Cu4GaTe5 [#8], neutral vacant Te site (VTe) (site 3 of 5), 30 atoms per supercell by GGA-PBEsol => density of states within about 0.4 eV of the Fermi level 0.553 states/eV per atom
Ca2PtAu [#123], substitutional In on the Au site (InAu), site fraction 1/8 by BEEF-vdW => density of states within about 0.4 eV of the Fermi level 0.436 states/eV per atom
TiTa4Mo5 [P4/mmm] by PET-OMAD-S (machine-learned potential) => volume 16.1 Å³/atom
Ag5RhCo6Al4 [Fmm2] by GGA-PBEsol => magnetic moment 0.47 μB/atom
CaLaAgSe3 [#11], neutral vacant Ag site (VAg), 24 atoms per supercell by HSE => calculated widest gap near the Fermi level 1.408 eV, calculated gap between filled and empty levels 0.000 eV
V18Cu2NiP3 [#143] by GGA-PBEsol => calculated band gap 0.00 eV
Ba2SiTe4 [Ama2] by r²SCAN => volume 39.6 Å³/atom
NiAs-type cobalt monoantimonide by HSE => density of states within about 0.4 eV of the Fermi level 0.485 states/eV per atom
YNiGe2 [#63], (100) surface plane, 10.1 Å thick layer by SOGGA => density of states within about 0.2 eV of the Fermi level 0.584 states/eV per atom
lithium borocarbide [#187] by PET-OMAD-S (machine-learned potential) => volume 7.5 Å³/atom
MgCdZnSe3 [#186] by GGA-PBEsol => electron effective mass 0.10 m_e
MgY2O4 [#74], neutral Mg antisite on the Y site (MgY) (6-fold site), 28 atoms per supercell by PBE0 => calculated widest gap near the Fermi level 5.106 eV, calculated gap between filled and empty levels 0.000 eV, net spin moment of the cell 1 μB, largest spin moment on one atom 0.109 μB
BeAg2SnS4 [#121] by r²SCAN => electron effective mass 0.19 m_e
NbVAl6 [P4/mmm], neutral Al vacancy (next to 8 Al and 4 V), 32-atom cell by PBEsol+DMFT => largest lasting moment of a d shell in the paramagnet 0.470 μB, largest instantaneous moment of a d shell 1.956 μB
KInTe2 [I4/mcm], (100) surface, 17.1 Å film by HSE => mean distance to the nearest neighbour 3.030 Å, distance between the film's outermost nuclei 16.25 Å, shortest distance between two atoms 2.809 Å
In3Ga2As4Sb [Cm], neutral Ga-on-In antisite (site 2 of 3), 30-atom cell, from the pure elements by SevenNet-l3i5 (machine-learned potential) => formation energy -0.13 eV